Q: What does r2SCAN give for tetragonal ScCoGa5 (102) (#123) (spin-restricted)?
A: The work function is 4.36 eV.

Task: estimate the r2SCAN+rVV10 result for hexagonal Li2BaAu3 (11-21) (#191).
Answer: work function 2.93 eV

Task: estimate the r2SCAN result for hexagonal Nb2AlB6 (11-22) (#191).
Answer: work function 4.56 eV

Q: What does r2SCAN+rVV10 give for rhombohedral Hf2CN (10-14) (#166)?
A: The work function is 2.75 eV.

Q: What does r2SCAN give for the (021) surface of Sc5Rh2Ga4 (Pbam)?
A: The work function is 3.52 eV.

Task: estimate the r2SCAN result for the (001) surface of Sr2Ti2O5 (P4/mmm).
Answer: work function 2.79 eV

Q: What does r2SCAN give for the (001) surface of Pd3B (Pnma)?
A: The work function is 4.89 eV.

Q: What does r2SCAN+rVV10 give for monoclinic Pt2Bi5 (11-1) (#15)?
A: The work function is 4.24 eV.